DFT results

GGA-PBEsol predicts that InMnRh2 (#123) (FM configuration) has a unit-cell parameter a of 3.091 Å, a c-axis length of 6.198 Å, a mass per unit volume of 10.53 g cm⁻³ and an average distance from each atom to its closest neighbor of 2.649 Å. HSE06 hybrid DFT gives Zn5In7 (#25) (at the lattice parameters of In7Sn5) a calculated band gap of 0.00 eV.